Computed values

## Sr₆Y₂Al₄O₁₅ (C2)
r2SCAN meta-GGA results
average Sr Bader charge: 1.61 e
average Y Bader charge: 2.21 e
average Al Bader charge: 2.54 e
average O Bader charge: -1.62 e